Simulation summary

ScInAlN3 (scandium indium aluminum nitride) (space group No. 156), -0.75% [1-100] uniaxial strain | LDA | strain energy 0.682 meV/atom | uniaxial stress (tension positive) -2.795 GPa
AgZn2AlSO3 (space group Cm) | r2SCAN | static εr 9.7
NbWSe4 (space group Cm) | BEEF-vdW | cell volume per atom 22.6 A^3/atom
LaRhSi (space group P4/nmm) | LDA | D(E) averaged from about 0.2 eV below to about 0.2 eV above EF 0.453 states/eV per atom
HgSn2Se2Te (space group No. 156) | PBEsol | cell volume per atom 26.5 A^3/atom
Rb2VCl3F (space group No. 71) | HSE06 (remark: not the ground state) | maximum atom-resolved spin moment 2.437 μB
ordered Sr2Zn0.5Cd0.5 (space group No. 65) | vdW-DF-C09 | formation energy from the elements -0.16 eV atom⁻¹
Ga5Al2SbAs6 (space group No. 160), +1% [11-20] uniaxial strain | HSE06 | computed Eg 0.49 eV
Ag3AuIn8 (space group Pm-3m) | LDA | incompressibility 70 GPa
La2Pd2PBiO2 (space group P4mm) | OFR2 | D(E) averaged from about 0.2 eV below to about 0.2 eV above EF 0.504 states/eV per atom
lithium hexafluorotitanate (space group No. 225) | SCAN | formation energy from the elements -3.21 eV atom⁻¹
MoSi3C4 (space group Cm) | PBEsol | D(E) averaged from about 0.2 eV below to about 0.2 eV above EF 0.361 states/eV per atom
La-Y-Ga-In compound LaYGa2In2 (space group No. 164) | PET-OMAD-S (machine-learned potential) | elastic modulus C44 45.82 GPa | polycrystalline Poisson's ratio ν (Hill average) 0.270 | vL (polycrystal) 3.805 km/s | transverse elastic wave velocity in the polycrystal 2.137 km/s | elastic Debye temperature θD 245.4 K
Na2AgRhCl6 (sodium silver rhodium chloride) (space group No. 146) | PBEsol | shear modulus (VRH average) 7.23 GPa | Young's modulus (Voigt–Reuss–Hill average) 19.03 GPa | elastic modulus C11 38.37 GPa | elastic modulus C12 21.01 GPa | elastic modulus C13 8.92 GPa
Ca-Cu-Ag compound Ca8Cu3Ag (space group No. 89) | PBEsol | formation energy from the elements -0.07 eV atom⁻¹
NaGeP (space group No. 156) | PBEsol (remark: without LO-TO splitting) | maximum zone-center phonon frequency (no LO-TO splitting) 362 cm^-1
AlBN2 (space group No. 115) | HSE06 | computed Eg 3.97 eV
aurous chloride (space group No. 141), (001) biaxial strain, ε = +3% | r2SCAN | cell volume per atom 26.7 A^3/atom
LaZnGa (space group Ima2), on the lattice of LaZnAl | HSE06 | computed Eg 0.00 eV
Mg-Hf-Pd compound Mg2Hf2Pd (space group No. 139) | PBEsol | softest optical mode frequency at q = 0 (negative if unstable) 68.71 cm^-1
La2NiPtZn (space group Cm) | r2SCAN | computed Eg 0.00 eV
MoSi5Sn6 (space group P3m1) | PBEsol+SOC | D(E) averaged from about 0.4 eV below to about 0.4 eV above EF 0.265 states/eV per atom | maximum atom-resolved spin moment 1.839 μB | maximum absolute m_orb over all atomic sites 0.038 μB
La3InO (space group P4/mmm) | r2SCAN | cell volume per atom 26.1 A^3/atom
Fr2RbH3 (francium rubidium hydride) (space group No. 139) | PET-MAD-S 1.6 (machine-learned potential) | elastic modulus C44 7.73 GPa | polycrystalline Poisson's ratio ν (Hill average) 0.261 | vL (polycrystal) 2.239 km/s | transverse elastic wave velocity in the polycrystal 1.274 km/s | elastic Debye temperature θD 133.2 K